Simulation summary

amorphous InGaZnO4 generated with a cooling rate of 3 K/ps, H atom (of a hydroxyl; nearest O at 1.032 and 1.50 Å; its O has Zn at 1.90 Å (which has 4 O), Zn at 1.95 Å (4 O), Zn at 2.03 Å (5 O)) at interstitial H (charge +1; as a hydroxyl; nearest metals Zn at 2.3 Å, Zn at 2.4 Å, Zn at 2.5 Å, Ga at 2.6 Å and In at 2.9 Å) by LAK on r²SCAN geometries (remark: such values missed their lab check, which had only other elements; a learned potential made the glass; includes a lasting rearrangement of the glass) -> electric quadrupole coupling constant C_Q of the ²H nucleus 0.123 MHz, quadrupolar asymmetry parameter η_Q 0.07
Ru2Al3 (I4/mmm), Pt migration by the vacancy mechanism, on Ru's site, paired with a vacancy of Ru by r2SCAN meta-GGA -> Bader atomic charge of platinum in the transition-state configuration -2.92 e, transition-state platinum magnetic moment 0 μB, relaxation volume at the saddle point 5.3 Å³, closest Pt-Al contact in the saddle-point configuration 2.53 Å, closest Pt-Ru contact in the saddle-point configuration 2.99 Å
N added to a regular Si-Si bond near the interface of SiO2 on Si-strained Si0.75Ge0.25(001), 1.6 Å into the Si0.75Ge0.25 from interface 1 by TASK (remark: one site in one model; a metastable level in HSE06; the defect moves or rebonds away from this site; its rebonding leaves an atom further out short of a bond; the same calculation in HSE06 missed its lab check) -> energy of the +1/0 transition level relative to the valence-band edge of Si0.75Ge0.25 0.57 eV
C96H54 model of a-C:H at 36 at% H, reaction C=C + NH3 → C(NH2)-CH of one molecule with one C=C bond, at one 1.35 Å bond picked for a low transition state and for a low product, with the attacked C bonded to 1 H and 2 C, and the double bond's other C to 1 H and 2 C at angles of 118° and 126° to the bond by r²SCAN+rVV10 (remark: not checked against measurements; the glass is a bond-switching model) -> insertion energy of the intact molecule from the gas phase to a site beside the bond in the empty glass -0.48 eV